When the Ga4P2AsSb (11-20) surface [R3m, rhombohedral] (thickness t = 10.2 Å) is calculated with PBE, the mean nearest-neighbour distance is 2.421 Å, the film thickness (nucleus to nucleus) is 9.319 Å and the separation of the closest pair of atoms is 2.341 Å. We ran WC on the SiGe2N4 (0 1 0) surface [P21/m, monoclinic] (thickness t = 7.6 Å) and found that its IP is 5.78 eV. We ran PBEsol on PtNiSi2 [P4mm] and found that its V/N is 12.9 Å^3/atom. When the neutral point defect Br_{i} in Ca2NBr [R-3m, rhombohedral] (+2.25% biaxial strain in the (0001) plane of the ordered structure, 28-atom supercell, referenced to the pure elements) is calculated with PBEsol, the defect formation energy is 2.24 eV. When the ZnSiP2 (11-20) surface [P3m1, trigonal] (thickness t = 7.5 Å) is calculated with PBE, the EA is 4.65 eV. We ran r2SCAN on Li2AsPSe4 [Cm, monoclinic] and found that its V/N is 21.5 Å^3/atom. We ran PET-OMat-S (machine-learned potential) on YTlGe [Cmcm, orthorhombic] and found that its ΔHf is -0.40 eV per atom. We ran PBEsol on the MgAl (10-10) surface [R-3m, rhombohedral] (thickness t = 5.3 Å) and found that its calculated bandgap energy is 0.00 eV. Experiment gives bulk MgAl (phase not stated) a band gap of 0 eV (metallic, no gap).